Calculated properties

Formula  System  Theory  Remark  Result
amorphous In-Ga oxide (In:Ga = 1:5)  O atom (bonded to 1 In and 2 Ga; 3.48 Å from the defect) at interstitial H (charge +1; as a hydroxyl; nearest metals Ga at 2.5 Å, Ga at 2.6 Å, In at 2.8 Å, Ga at 2.8 Å and In at 2.9 Å)  LAK on r²SCAN geometries  such values missed their lab check; a learned potential made the glass  ¹⁷O C_Q 4.50 MHz
amorphous mixed oxide of indium, gallium and zinc in the atomic proportions 1:4:1  O atom (bonded to 3 Ga; 2.37 Å from the defect) at an O vacancy holding two H (charge +2; as one H on metal and a hydroxyl; the missing O was bonded to 1 In, 1 Ga and 2 Zn; nearest metals Zn at 1.9 Å, Zn at 2.0 Å, Ga at 2.2 Å, In at 2.4 Å and Ga at 3.5 Å)  r2SCAN meta-GGA  such values missed their lab check; a learned potential made the glass; the structure isn't a minimum in HSE06  ¹⁷O C_Q 6.13 MHz; electric field gradient asymmetry parameter 0.57